DFT results

monoclinic SrAuO$_2$ (space group C2/m)
functional: r²SCAN
shear modulus μ: 34.8 GPa
elastic modulus (E): 92.8 GPa
Poisson's ratio σ: 0.33
D$_{calc}$: 8.31 g/cm³
bulk modulus (K): 91.5 GPa
A$_U$: 1.2

monoclinic MnCrSe$_4$ (space group P2/m)
functional: r2SCAN+rVV10
electric field gradient V$_{zz}$ at Mn: 0.36 ×10²¹ V/m²
asymmetry parameter η of the Mn EFG tensor: 0.65
absolute value of the nuclear quadrupole coupling constant of manganese: 2.91 MHz
highest-frequency Mn NQR line: 0.815 MHz
electric field gradient V$_{zz}$ at Cr: -0.23 ×10²¹ V/m²
asymmetry parameter η of the Cr EFG tensor: 0.62